Relaxed structures from a DFT study of an O vacancy holding one H in amorphous In-Si-Zn oxide (In:Si:Zn = 3:1:2)

They can include metastable forms and reference structures, such as a clean host or a free molecule. Learned potentials proposed many of the starting structures, and made any amorphous part.

A periodic cell (HIn30O84Si10Zn20, charge +1), relaxed in r2SCAN:
145
Lattice="12.2316 0 0 0 12.2316 0 0 0 12.2316" pbc="T T T"
Zn 7.199 10.095 0.001
O 10.615 3.357 0.12
O 5.534 3.39 0.202
Zn 3.812 4.485 0.217
Si 11.635 4.618 0.17
O 8.927 10.989 0.341
Zn 8.185 0.667 0.38
O 7.984 4.861 0.428
Zn 8.83 6.635 0.387
Zn 11.066 1.226 0.472
O 2.909 2.665 0.533
O 4.856 6.303 0.512
Si 10.451 10.435 0.496
O 11.049 5.998 0.722
O 1.141 7.917 0.651
O 0.767 1.465 0.933
O 0.774 4.164 0.935
In 4.948 1.482 0.98
O 10.515 8.941 1.168
Si 1.553 2.848 1.446
O 11.359 11.47 1.422
O 6.628 0.351 1.501
Zn 1.404 11.66 1.535
Zn 9.165 3.308 1.645
O 9.521 1.365 1.658
In 6.285 4.8 1.672
O 3.719 12.048 1.703
O 6.412 9.753 1.791
In 4.27 10.029 1.806
Si 1.33 8.377 2.179
O 2.076 9.839 2.2
O 4.045 4.681 2.3
O 8.698 7.216 2.3
In 4.146 6.751 2.474
Zn 7.012 8.123 2.822
O 7.621 3.745 2.927
O 2.134 7.136 2.898
O 1.85 2.927 3.005
O 6.132 6.368 3.141
O 4.862 2.014 3.205
In 10.227 8.636 3.194
In 7.027 11.263 3.186
In 10.106 12.226 3.205
O 0.181 8.603 3.316
O 4.402 8.619 3.322
O 10.299 3.938 3.36
O 9.063 10.402 3.49
O 1.635 0.055 3.589
In 9.167 5.657 3.624
In 3.658 0.402 3.829
O 11.206 1.527 4.052
In 3.628 3.752 4.066
Zn 1.154 10.456 4.107
O 8.118 0.594 4.226
In 6.771 2.345 4.197
Zn 0.899 1.815 4.33
O 10.466 7.074 4.498
O 6.968 9.082 4.543
O 5.213 11.387 4.505
Si 10.696 2.973 4.633
O 11.537 10.943 4.564
In 1.555 7.411 4.91
Zn 6.337 5.724 4.991
O 5.434 3.978 5.155
In 5.015 9.179 5.207
O 2.778 2.225 5.263
O 12.077 3.466 5.347
O 3.074 5.793 5.274
O 2.345 9.386 5.279
O 8.188 5.826 5.395
O 9.392 2.743 5.628
Zn 8.323 9.897 5.564
Si 11.085 10.653 6.076
O 6.551 1.682 6.22
O 5.271 7.028 6.23
O 10.09 9.356 6.172
O 3.199 0.05 6.413
O 0.366 6.692 6.359
In 8.579 0.813 6.455
Zn 5.624 12.107 6.462
Zn 8.784 4.353 6.593
Si 3.834 6.287 6.636
In 10.337 7.215 6.569
O 7.422 11.154 6.716
Si 2.772 1.586 6.755
Zn 0.034 4.69 6.781
O 10.385 11.906 6.802
O 0.263 10.287 6.973
O 4.692 9.907 7.12
In 2.594 10.429 7.084
O 1.274 1.781 7.333
In 5.587 3.342 7.264
O 10.429 5.134 7.252
O 2.924 7.46 7.38
O 7.16 4.599 7.52
O 4.255 5.15 7.72
O 3.808 2.26 7.773
H 12.192 10.41 7.928
In 6.688 6.481 8.109
O 8.649 7.146 8.215
In 0.982 7.263 8.376
O 5.696 0.127 8.515
O 11.182 7.507 8.528
O 8.86 1.051 8.565
O 1.164 5.124 8.551
Zn 4.194 8.6 8.592
O 11.419 2.478 8.729
In 6.623 10.492 8.673
Si 0.633 1.863 8.829
O 6.22 8.379 8.993
In 10.121 5.774 9.242
O 2.77 10.189 9.173
In 10.248 11.655 9.17
Zn 7.137 1.216 9.419
Zn 4.552 1.48 9.42
O 5.943 2.842 9.357
O 8.609 10.366 9.383
O 1.097 0.495 9.576
Zn 4.14 5.517 9.635
O 1.495 2.867 9.902
O 8.963 4.232 9.885
In 8.636 8.427 9.895
Si 1.34 4.501 10.036
In 9.821 2.396 10.124
O 6.06 5.738 10.093
O 3.788 7.421 10.08
In 0.64 10.547 10.12
O 0.927 8.253 10.272
O 12.18 4.915 10.824
O 2.69 4.954 10.814
O 5.983 10.592 10.766
O 10.657 0.668 10.903
In 7.058 3.943 10.867
O 9.837 7.087 10.923
In 3.928 10.871 10.906
O 4.067 0.773 11.121
O 7.901 1.88 11.134
In 5.578 7.603 11.228
O 11.145 9.987 11.309
In 2.016 1.16 11.369
Zn 2.503 8.052 11.412
O 7.513 8.159 11.717
In 11.584 7.82 11.789
O 1.862 11.278 11.766
O 4.011 9.116 12.164

A periodic cell (HIn30O84Si10Zn20, charge +1), relaxed in HSE06:
145
Lattice="12.2316 0 0 0 12.2316 0 0 0 12.2316" pbc="T T T"
Zn 7.168 10.116 0.01
O 5.512 3.377 0.196
Zn 3.795 4.482 0.218
Si 11.63 4.614 0.204
Zn 8.229 0.678 0.317
O 10.585 3.381 0.256
O 7.812 5.036 0.298
O 8.933 10.979 0.331
Zn 8.79 6.693 0.374
Zn 11.072 1.233 0.456
O 2.897 2.655 0.53
O 4.754 6.317 0.509
Si 10.455 10.434 0.506
O 11.08 6.023 0.704
O 1.141 7.915 0.657
O 0.766 1.461 0.919
In 4.955 1.476 0.96
O 0.774 4.163 0.962
O 10.497 8.944 1.179
O 6.645 0.358 1.41
Si 1.548 2.838 1.443
O 11.369 11.45 1.44
Zn 1.381 11.616 1.517
In 6.28 4.783 1.649
O 9.545 1.282 1.673
O 3.77 12.017 1.698
Zn 9.268 3.196 1.818
O 6.425 9.768 1.84
In 4.279 9.996 1.821
Si 1.325 8.363 2.185
O 2.079 9.82 2.21
O 4.056 4.664 2.316
O 8.723 7.216 2.309
In 4.136 6.729 2.492
O 7.622 3.68 2.841
O 2.134 7.134 2.91
Zn 7.031 8.117 2.856
O 1.851 2.904 2.998
O 6.126 6.351 3.1
In 7.043 11.364 3.104
O 4.87 1.97 3.211
In 10.22 8.659 3.197
In 10.127 12.207 3.232
O 0.167 8.584 3.304
O 4.409 8.601 3.347
O 10.299 3.945 3.45
O 9.021 10.412 3.512
O 1.663 0.032 3.581
In 9.207 5.693 3.639
In 3.684 0.349 3.803
In 3.635 3.704 4.049
O 11.206 1.531 4.076
Zn 1.141 10.442 4.099
O 8.111 0.631 4.202
In 6.765 2.373 4.2
Zn 0.908 1.794 4.323
O 10.413 7.139 4.545
O 11.515 10.929 4.54
O 5.271 11.352 4.451
Si 10.709 2.959 4.705
O 7.034 8.853 4.667
In 1.578 7.41 4.922
Zn 6.305 5.733 4.964
O 5.423 3.962 5.137
In 5.1 9.167 5.2
O 2.75 2.238 5.268
O 8.15 5.707 5.333
O 3.079 5.819 5.269
O 2.286 9.38 5.296
O 12.085 3.453 5.403
Zn 8.322 9.898 5.551
O 9.409 2.724 5.687
Si 11.082 10.686 6.068
O 6.559 1.7 6.211
O 10.108 9.387 6.207
O 5.275 6.983 6.278
O 3.259 0.046 6.356
In 8.567 0.813 6.449
O 0.376 6.717 6.369
Zn 5.634 12.116 6.451
Zn 8.776 4.362 6.611
Si 3.821 6.269 6.648
In 10.389 7.267 6.606
Si 2.793 1.565 6.736
O 7.417 11.159 6.701
O 10.369 11.946 6.747
Zn 0.014 4.713 6.807
O 0.274 10.393 6.956
O 4.682 9.896 7.074
In 2.616 10.44 7.055
In 5.584 3.358 7.259
O 10.41 5.184 7.256
O 1.306 1.673 7.353
O 2.924 7.444 7.401
O 7.139 4.624 7.53
O 3.829 2.236 7.746
O 4.185 5.101 7.709
H 12.204 10.55 7.895
In 6.689 6.512 8.094
O 8.648 7.166 8.231
In 0.997 7.258 8.399
O 5.714 0.13 8.505
O 8.866 1.037 8.552
O 1.128 5.135 8.578
O 11.206 7.5 8.552
Zn 4.207 8.611 8.58
O 11.45 2.468 8.72
In 6.641 10.514 8.679
Si 0.654 1.841 8.833
O 6.231 8.415 8.963
O 2.778 10.218 9.144
In 10.264 11.643 9.177
O 5.945 2.851 9.344
In 10.096 5.808 9.251
Zn 7.143 1.234 9.405
Zn 4.563 1.48 9.41
O 8.614 10.372 9.381
O 1.069 0.499 9.638
Zn 4.1 5.534 9.608
O 1.533 2.859 9.867
O 8.989 4.239 9.885
In 8.595 8.443 9.899
Si 1.322 4.479 10.044
O 6.025 5.757 10.047
In 9.807 2.391 10.053
O 3.794 7.444 10.079
In 0.638 10.542 10.118
O 0.937 8.267 10.277
In 7.05 3.97 10.839
O 12.159 4.827 10.845
O 2.666 4.958 10.808
O 5.977 10.634 10.757
O 10.599 0.694 10.906
O 9.829 7.138 10.924
In 3.929 10.869 10.904
O 4.058 0.767 11.108
O 7.906 1.917 11.104
In 5.562 7.553 11.241
O 11.179 9.99 11.342
In 2.026 1.15 11.38
Zn 2.514 8.052 11.431
O 7.464 8.192 11.698
In 11.585 7.835 11.797
O 1.873 11.269 11.76
O 4.026 9.137 12.168

A periodic cell (HIn30O84Si10Zn20, charge +1), relaxed in r2SCAN:
145
Lattice="12.2316 0 0 0 12.2316 0 0 0 12.2316" pbc="T T T"
O 10.558 3.344 0.134
O 5.514 3.387 0.181
Zn 3.797 4.486 0.192
Si 11.599 4.587 0.185
Zn 8.164 0.687 0.444
O 7.892 4.954 0.352
Zn 8.735 6.7 0.391
Zn 11.085 1.082 0.505
O 2.898 2.649 0.497
O 4.824 6.313 0.479
O 8.832 10.967 0.476
O 1.139 7.93 0.644
Si 10.319 10.369 0.645
O 11.059 5.966 0.778
O 0.777 1.411 0.913
O 0.748 4.107 0.903
In 4.94 1.486 0.965
O 10.506 8.863 1.222
Si 1.548 2.808 1.418
O 11.31 11.392 1.449
Zn 1.587 11.665 1.48
O 6.622 0.395 1.577
O 9.567 1.293 1.707
Zn 9.232 3.214 1.733
In 6.28 4.784 1.654
O 3.727 12.033 1.679
O 6.434 9.758 1.8
In 4.307 10.015 1.792
Si 1.343 8.388 2.173
O 2.117 9.83 2.17
O 4.036 4.673 2.268
O 8.677 7.218 2.327
In 4.142 6.74 2.445
O 7.637 3.696 2.872
O 2.138 7.143 2.889
Zn 6.986 8.115 2.87
O 1.852 2.914 2.972
O 6.123 6.337 3.132
O 4.848 2.021 3.188
In 7.069 11.24 3.21
O 0.199 8.633 3.316
O 4.479 8.593 3.288
In 10.247 8.599 3.257
In 10.172 12.19 3.303
O 10.307 3.925 3.37
O 9.117 10.372 3.531
O 1.664 0.05 3.55
In 9.167 5.643 3.612
In 3.676 0.402 3.841
In 3.63 3.763 4.042
O 11.244 1.54 4.087
Zn 1.154 10.469 4.101
O 8.165 0.575 4.246
In 6.766 2.316 4.167
Zn 0.929 1.807 4.306
O 10.484 7.029 4.523
O 5.235 11.401 4.502
O 6.991 9.129 4.566
Si 10.726 2.987 4.659
O 11.595 10.976 4.681
In 1.575 7.432 4.912
Zn 6.327 5.712 4.987
O 5.439 3.965 5.132
O 2.783 2.254 5.233
In 5.003 9.192 5.191
O 2.436 9.374 5.177
O 12.097 3.524 5.338
O 3.071 5.796 5.253
O 8.179 5.803 5.372
O 9.423 2.745 5.649
Zn 8.409 9.896 5.588
O 6.56 1.675 6.196
O 5.267 7.027 6.22
O 10.178 9.358 6.232
Si 11.269 10.615 6.236
O 3.136 0.081 6.374
In 8.601 0.816 6.448
O 0.367 6.736 6.366
Zn 5.651 12.079 6.463
Zn 8.781 4.359 6.597
Si 3.825 6.29 6.62
In 10.35 7.231 6.597
Si 2.76 1.622 6.728
O 7.474 11.152 6.726
Zn 0.046 4.741 6.768
O 10.465 11.889 6.883
In 2.531 10.439 6.993
O 4.66 9.957 7.078
O 0.397 10.237 7.089
In 5.598 3.341 7.246
O 1.266 1.923 7.284
O 10.429 5.141 7.257
O 2.912 7.471 7.348
O 7.148 4.625 7.508
O 3.819 2.257 7.749
O 4.226 5.145 7.699
In 6.67 6.511 8.098
O 8.635 7.157 8.226
In 0.964 7.317 8.371
O 5.715 0.124 8.5
Zn 4.181 8.637 8.542
O 8.834 1.099 8.551
O 1.125 5.16 8.564
O 11.157 7.489 8.577
O 11.364 2.351 8.744
In 6.668 10.501 8.685
Si 0.634 1.888 8.78
O 6.181 8.412 8.966
O 2.79 10.21 9.117
In 10.251 11.785 9.052
O 5.948 2.84 9.342
In 10.098 5.753 9.251
O 1.217 0.52 9.438
Zn 7.134 1.22 9.441
Zn 4.556 1.472 9.39
O 8.662 10.393 9.389
Zn 4.082 5.55 9.602
In 0.734 10.595 9.756
O 1.426 2.889 9.905
O 8.943 4.207 9.871
In 8.717 8.448 9.891
Si 1.298 4.525 10.043
O 3.749 7.456 10.043
O 6.011 5.75 10.052
In 9.817 2.401 10.223
O 0.889 8.295 10.27
H 10.966 10.419 10.613
In 7.028 3.964 10.847
O 12.128 4.92 10.834
O 2.654 4.969 10.809
O 5.985 10.646 10.757
O 10.64 0.633 10.927
In 3.923 10.888 10.88
O 9.826 7.053 10.955
O 4.072 0.788 11.099
O 7.886 1.868 11.168
In 5.558 7.598 11.187
In 2.009 1.155 11.312
Zn 2.487 8.125 11.385
O 10.844 9.821 11.382
O 7.501 8.181 11.666
O 1.855 11.283 11.671
In 11.599 7.708 11.813
O 4.029 9.135 12.136
Zn 7.146 10.088 12.217

A periodic cell (HIn30O84Si10Zn20, charge +1), relaxed in HSE06:
145
Lattice="12.2316 0 0 0 12.2316 0 0 0 12.2316" pbc="T T T"
Zn 7.14 10.086 0.013
O 5.507 3.368 0.188
O 10.537 3.382 0.187
Zn 3.795 4.483 0.194
Si 11.589 4.611 0.198
O 7.773 5.06 0.294
Zn 8.183 0.688 0.425
Zn 8.749 6.715 0.384
Zn 11.105 1.076 0.514
O 2.883 2.674 0.493
O 4.729 6.312 0.49
O 8.852 10.956 0.451
O 1.123 7.937 0.624
Si 10.35 10.399 0.623
O 11.043 6.005 0.745
O 0.786 1.433 0.911
O 0.728 4.132 0.936
In 4.96 1.467 0.974
O 10.544 8.888 1.176
Si 1.54 2.829 1.418
O 11.329 11.396 1.457
Zn 1.598 11.655 1.487
O 6.636 0.373 1.554
O 9.581 1.25 1.715
In 6.276 4.745 1.667
O 3.748 12.015 1.696
Zn 9.283 3.152 1.82
O 6.416 9.758 1.818
In 4.295 9.992 1.782
Si 1.34 8.376 2.153
O 2.12 9.812 2.166
O 4.071 4.653 2.299
O 8.704 7.239 2.327
In 4.135 6.713 2.475
O 7.616 3.615 2.83
O 2.133 7.132 2.87
Zn 6.993 8.113 2.889
O 1.856 2.916 2.969
O 6.131 6.328 3.108
O 4.855 1.979 3.196
In 10.266 8.629 3.219
In 7.063 11.241 3.2
O 0.202 8.618 3.296
O 4.469 8.579 3.285
In 10.165 12.172 3.313
O 10.292 3.937 3.417
O 1.673 0.033 3.549
O 9.096 10.361 3.497
In 9.217 5.689 3.616
In 3.675 0.375 3.846
In 3.646 3.712 4.035
O 11.232 1.54 4.077
Zn 1.147 10.453 4.107
In 6.766 2.286 4.177
O 8.157 0.55 4.257
Zn 0.926 1.797 4.29
O 10.466 7.089 4.528
O 5.243 11.409 4.516
O 6.96 9.135 4.58
O 11.556 10.944 4.629
Si 10.727 2.972 4.685
In 1.606 7.441 4.897
Zn 6.312 5.683 4.963
O 5.437 3.93 5.125
O 2.783 2.237 5.234
O 3.104 5.837 5.236
In 4.969 9.226 5.173
O 2.444 9.369 5.181
O 12.101 3.505 5.347
O 8.163 5.743 5.317
Zn 8.382 9.874 5.601
O 9.435 2.723 5.674
O 6.585 1.66 6.203
O 10.152 9.356 6.227
Si 11.248 10.601 6.195
O 0.401 6.737 6.342
O 5.291 7.001 6.263
O 3.065 0.062 6.373
In 8.621 0.805 6.46
Zn 5.686 12.041 6.503
Zn 8.788 4.367 6.588
Si 3.828 6.289 6.627
In 10.411 7.249 6.595
Si 2.76 1.609 6.73
Zn 0.053 4.748 6.759
O 7.511 11.137 6.79
O 10.466 11.888 6.832
O 4.617 9.968 7.05
O 0.384 10.192 6.984
In 2.491 10.433 7.023
In 5.601 3.327 7.235
O 10.437 5.156 7.237
O 1.294 1.971 7.315
O 2.93 7.466 7.37
O 7.135 4.616 7.484
O 3.862 2.206 7.726
O 4.191 5.114 7.681
In 6.662 6.505 8.047
O 8.641 7.102 8.183
In 0.985 7.325 8.359
O 5.768 0.129 8.528
Zn 4.256 8.689 8.53
O 8.873 1.057 8.559
O 1.115 5.183 8.58
O 11.191 7.457 8.555
Si 0.675 1.909 8.812
O 11.391 2.315 8.773
In 6.823 10.59 8.786
O 6.325 8.475 8.921
In 10.395 11.827 9.038
O 2.771 10.213 9.14
In 10.102 5.772 9.233
O 5.955 2.861 9.342
Zn 7.178 1.288 9.429
Zn 4.584 1.468 9.401
O 1.286 0.559 9.469
O 8.831 10.337 9.535
Zn 4.067 5.584 9.567
In 8.503 8.348 9.842
O 1.443 2.926 9.924
O 8.97 4.224 9.881
In 0.658 10.618 9.856
O 6.007 5.784 10.01
O 3.807 7.508 10.017
Si 1.296 4.553 10.055
In 9.83 2.42 10.235
O 0.879 8.303 10.263
H 10.176 10.13 10.673
In 7.028 3.991 10.838
O 2.652 5.02 10.802
O 6.002 10.67 10.771
O 10.635 0.677 10.945
O 12.125 4.918 10.85
O 9.802 7.117 10.918
In 3.926 10.89 10.853
O 4.082 0.777 11.113
O 7.901 1.911 11.172
In 5.526 7.547 11.243
In 2.031 1.163 11.336
O 10.907 9.992 11.319
Zn 2.488 8.14 11.36
O 7.436 8.173 11.686
O 1.851 11.295 11.687
In 11.582 7.746 11.774
O 4.027 9.159 12.119
